DFT results

BaIn2As2 (10-10) in P63/mmc, No. 194 by r²SCAN+rVV10 => E_vac − EF 3.22 eV
Ni11BeGe4 in I4/mmm, No. 139 by DFT (r2SCAN) => formation enthalpy -0.24 eV/atom
vanadium(II) fluoride in Pa-3, No. 205 by DFT (r2SCAN) => net spin moment 0.00 μB per atom
AlSbTe3 in R3m, No. 160 by HSE06+D3 => net spin moment 0.00 μB per atom
TiCrRe2 in Fm-3m, No. 225 by DFT (r2SCAN) => formation enthalpy -0.17 eV/atom
Na2BaO (113) in P4/nmm, No. 129 by DFT (r2SCAN) => E_vac − EF 2.31 eV
V9CON7 in P-6m2, No. 187 by DFT (r2SCAN) => rigidity modulus 265 GPa, Young's modulus 633 GPa
Ga2GeAs in P-4m2 by DFT (r2SCAN) => formation enthalpy -0.14 eV/atom
Na3Be3GeAs2 in P-62m, No. 189 by DFT (r2SCAN) => formation enthalpy -0.29 eV/atom
Ag2Sn in P-3m1 by r²SCAN+rVV10 => mass density 9.33 g/cm^3, formation energy with respect to competing phases 117 meV atom⁻¹, E_coh 3.15 eV/atom, density of states at the Fermi level 0.30 per eV per atom
(C2H6)(CH4)(HCl)2(PBrF2) in P1, No. 1 by r²SCAN+rVV10 => mean atomic volume 13.3 A^3/atom
copper(I) vanadate in I-42m, No. 121 by r²SCAN+U => computed Kane energy at the minimum direct band gap 0.04 eV, computed absorption onset relative to the band gap 0.54 eV, birefringence at a wavelength of 589 nm 0.106, n at 589 nm 3.54
Pt4ZnSi3 in Pm, (111) surface by DFT (r2SCAN) => surface energy per unit area 1.61 J m-2
RbSb2O4(PO4) in C2/c, No. 15, (100) face by DFT (r2SCAN) => surface energy per unit area 0.65 J m-2
PtHg in P4/mmm, No. 123 by DFT (r2SCAN) => phonon-limited resistivity at room temperature along the most conductive direction (r2SCAN) 2.97 μΩ·cm, resistivity anisotropy ρ_max/ρ_min (r2SCAN) 2.08, electrical resistivity due to phonon scattering at 77 K, calculated with Ziman's formula and the r2SCAN functional 1.02 μΩ·cm, temperature coefficient of resistivity (TCR) due to electron-phonon scattering at room temperature, calculated with r2SCAN 0.340 % per K, Drude momentum relaxation time at room temperature calculated with r²SCAN 22.2 fs, plasma energy ħω_p (r2SCAN) 6.97 eV
silver dicyanamide (10-2) in P21/m, No. 11 by r²SCAN+rVV10 => surface energy per unit area 0.21 J m-2
Zn3Ge2As4P2H4 in I-42d, No. 122 by r²SCANh (remark: without LO-TO splitting) => highest phonon wavenumber at q = 0 (without LO–TO splitting) 2270 cm^-1
Mg3Rh4Al in Im-3m, No. 229, spin-orbit: if heavy by DFT (r2SCAN) => line resistivity at 8 nm linewidth and 300 K (square cross-section, r2SCAN with any spin-orbit coupling correction) 14.8 μΩ·cm
Sc2Nb2InC3 in P63/mmc, No. 194 by DFT-PBEsol => net spin moment 0.00 μB per atom
LiMn2Te3 in R3m, double counting: fixed, bands: r2scan, kelvin: 600, wavelength: 5000 by r²SCAN+DMFT at 600 K with no U on the anions and a fixed double counting => paramagnetic gap from the DMFT optics calculation 0.0 eV, reflectivity at 5000 nm (DMFT) 67 %, α(5000 nm) from DMFT 14.1 per μm, ratio of DMFT to DFT optical spectral weight up to 0.5 eV 51 %, DMFT solar absorptance of a flat surface 63 %, visible light transmittance of a 10 nm metal film (DMFT) 44 %
MnFeCo2 in Fm-3m by G0W0 from PBEsol => τe at 2 eV (G₀W₀, PBEsol starting point) 4.2 fs, hot-electron inelastic scattering length at 2 eV by G0W0 starting from PBEsol 1.3 nm, hot-electron inelastic scattering length at 5 eV by G0W0 starting from PBEsol 1.1 nm, inelastic lifetime τ of 2 eV holes from PBEsol-based G0W0 4.4 fs, hole inelastic mean free path at 2 eV (G0W0 on top of PBEsol) 0.9 nm, IMFP of majority-spin electrons relative to minority-spin electrons at 2 eV (single-shot GW, PBEsol orbitals) 20.4
LaO(O2) in C2/m by r²SCAN, of the electrons alone, at long wavelengths => birefringence Δn 1.912, refractive index n 2.864
Au3Hg (111) in Pm-3m, No. 221 by DFT-PBEsol => E_vac − EF 5.05 eV
HfTi3TaN5 in Imm2, No. 44 by DFT (r2SCAN) => mass density 9.34 g/cm^3, formation energy with respect to competing phases 85 meV atom⁻¹, E_coh 6.97 eV/atom, density of states at the Fermi level 0.42 per eV per atom